Computed values

Task: estimate the MACE-MPA-0 (machine-learned potential) result for a neutral Sc vacancy in a sheet of ScTe3 (32-atom cell, Sc-rich).
Answer: defect formation enthalpy ΔH_f 3.64 eV

Q: What does r2SCAN+SOC give for a neutral vacancy on the C sublattice (V_C) (site 2 of 2) in C3 Hf8 N2 (No. 12) (26-atom host supercell, chemical potentials taken from the elemental phases) (remark: doubtful: it includes the strain energy of another functional's geometry)?
A: The defect formation enthalpy ΔH_f is 3.45 eV.

Task: estimate the r2SCAN meta-GGA result for a neutral vacancy on the Au sublattice (V_Au) (next to 12 Au) in Au6 Ga1 Zn1 (No. 12) (32-atom host supercell, chemical potentials taken from the elemental phases) (remark: doubtful: it includes the strain energy of another functional's geometry).
Answer: defect formation enthalpy ΔH_f 0.15 eV

Task: estimate the SCAN+rVV10 result for a neutral vacancy on the Te sublattice (V_Te) in N2 Te1 Zr2 (No. 164) (30-atom host supercell, chemical potentials taken from the elemental phases) (remark: doubtful: it includes the strain energy of another functional's geometry).
Answer: defect formation enthalpy ΔH_f 2.34 eV

Task: estimate the r2SCAN meta-GGA result for a neutral vacancy on the S sublattice (V_S) (site 3 of 3) in S7 Se1 Sn3 Ti1 (No. 160) (24-atom host supercell, chemical potentials taken from the elemental phases).
Answer: defect formation enthalpy ΔH_f 1.42 eV

Task: estimate the r2SCAN meta-GGA result for neutral Mg on the In site (Mg_In) in In2 Mg3 Pt3 (No. 193) (32-atom host supercell, chemical potentials taken from the elemental phases).
Answer: defect formation enthalpy ΔH_f -0.60 eV

Task: estimate the OFR2 result for the neutral H interstitial (H_i) in Cu1 Rh4 Sb3 Sr2 (No. 115) (30-atom host supercell, chemical potentials taken from the elemental phases) (remark: doubtful: it includes the strain energy of another functional's geometry).
Answer: defect formation enthalpy ΔH_f -0.24 eV

Task: estimate the DFT (PBEsol) result for a neutral vacancy on the Al sublattice (V_Al) (site 2 of 2) in Al3 N2 Y9 (No. 164) (28-atom host supercell, chemical potentials taken from the elemental phases).
Answer: defect formation enthalpy ΔH_f 2.92 eV

Q: What does HSE06 hybrid DFT give for a neutral K interstitial in KLuW2O8 (C2/c) (24-atom cell, from the pure elements) (remark: doubtful: it includes the strain energy of another functional's geometry)?
A: The defect formation enthalpy ΔH_f is 2.91 eV.

Task: estimate the MS1 result for the neutral Li interstitial (Li_i) in C4 Ge3 Si7 (No. 1) (28-atom host supercell, chemical potentials taken from the elemental phases) (remark: doubtful: it includes the strain energy of another functional's geometry).
Answer: defect formation enthalpy ΔH_f 1.04 eV

Q: What does DFT-LDA give for a neutral Rb vacancy in CsRbH2 (P4/mmm) (32-atom cell, from the pure elements) (remark: doubtful: it includes the strain energy of another functional's geometry)?
A: The defect formation enthalpy ΔH_f is 2.44 eV.

Q: What does HSE06 hybrid DFT give for a neutral vacancy on the Al sublattice (V_Al) (10-fold site) in Al5 Pd1 (No. 140) (48-atom supercell, Al-rich conditions) (remark: doubtful: it includes the strain energy of another functional's geometry)?
A: The defect formation enthalpy ΔH_f is 0.82 eV.